Simulation summary

When ScY7O12 in R-3 is calculated with HSE06, the volume is 14.4 Å³ per atom.

When MgPb2CaTe2O12 in I41md is calculated with r2SCAN+rVV10, the volume is 12.6 Å³ per atom.

When Ga5Zn3Ba2 in P-4m2 is calculated with r2SCAN+rVV10, the volume is 21.7 Å³ per atom.

We ran r2SCAN+rVV10 on Zn4Be3H4Te5 in P1 and found that its volume is 20.0 Å³ per atom.